First-principles data

| compound | case | functional | remark | C 1s chemical shift referenced to the carbon atom bonded to 2 H, N and C in the free tetrakis(ethylmethylamido)hafnium molecule [eV] |
|---|---|---|---|---|
| α-cristobalite SiO2(101) with 4.9 single silanols per nm² | C atom (in C6H17HfN2O2; bonded to 2 H, N and C; one of 2 alike) of the adsorbed product of the step O-Hf(NEtMe)3* + H2O2 → O-Hf(NEtMe)2(OOH)* + HNEtMe (earlier: Hf(NEtMe)4 binds at O-H and loses NEtMe as HNEtMe), coverage 0.61 per nm² | HSE06 ΔSCF on r2SCAN+rVV10 geometries | not checked against measurements; the product may have lower forms | -0.20 |